Computed values

dissociation step [Cr(HO2)2(H2O)4]⁺ = [Cr(HO2)2(OH)(H2O)3] + H⁺ (aqueous), ligand, in any protonation state: peroxide | PBE0-D3(BJ)/SMD//B3LYP-D4 with 12 explicit outer waters (remark: the same calculation in ωB97M-V/SMD missed its lab check; the method's mean absolute error on like measurements is 2.2 log units) | acid ionization constant (pK_a) at 25 °C 3.4
the aqueous equilibrium [Cu(C3H2O4)(H2O)3] ⇌ [Cu(C3H2O4)(OH)(H2O)2]⁻ + H⁺, ligand, in any protonation state: malonate | r2SCAN-D4/SMD//B3LYP-D4 with 12 explicit outer waters (remark: the same calculation in ωB97M-V/SMD missed its lab check; the method's mean absolute error on like measurements is 2.6 log units) | acid ionization constant (pK_a) at 25 °C 7.2
reaction [Mn(C3H4N2)(H2O)5]²⁺ ⇌ [Mn(C3H4N2)(OH)(H2O)4]⁺ + H⁺ in aqueous solution, ligand, in any protonation state: pyrazole | PBE0-D3(BJ)/SMD//B3LYP-D4 with no outer waters and a literature proton hydration energy (remark: the same calculation in ωB97M-V/SMD missed its lab check; the method's mean absolute error on like measurements is 4.1 log units) | acid ionization constant (pK_a) at 25 °C 11.5
H⁺ release from [Ga(C2H3N3)(H2O)5]³⁺ to form [Ga(C2H3N3)(OH)(H2O)4]²⁺ in aqueous solution, ligand, in any protonation state: 1,2,4-triazole | DLPNO-CCSD(T)/CBS//B3LYP-D4 plus ωB97M-V/SMD solvation with no outer waters and a literature proton hydration energy (remark: the same calculation in ωB97M-V/SMD missed its lab check; the method's mean absolute error on like measurements is 4.4 log units) | acid ionization constant (pK_a) at 25 °C -2.9